Calculated properties

β-Si3N4(0001) with 6.0 NH2 and 6.0 NH per nm², Sb atom (in C4H10O2Sb; bonded to 2 O, and to N of the surface) of the adsorbed product of the step N-H* + Sb(OEt)3 → N-Sb(OEt)2* + EtOH, coverage 0.67 per nm²; r²SCAN+rVV10 (remark: the product may have lower forms); shortest bond length Sb-O 1.97 Å; longest bond length Sb-O 1.98 Å; bond length Sb-N (to the surface) 1.99 Å; height above the adsorbate-free surface's top heavy atom 1.8 Å